{"compound": "bare (100) face of TiN vs. amorphous SiO2 with 4.1 OH per nm²", "system": "initial uptake of WCl5 after the inhibitor (dimethylamino)trimethylsilane (100 Pa; a full layer wherever it stays), under 10 Pa of precursor", "method": "transition-state theory on r2SCAN+rVV10 (no better than guessing on published processes)", "remark": "this method missed its lab check on sticking probabilities; first steps on ideal surfaces, not a film's selectivity; one patch of a glass that a learned potential made; the slab has a lower form; this approach missed its lab check on selectivity", "log10 of the uptake rate on TiN(100) over that on SiO2 at 250 °C": 18.3}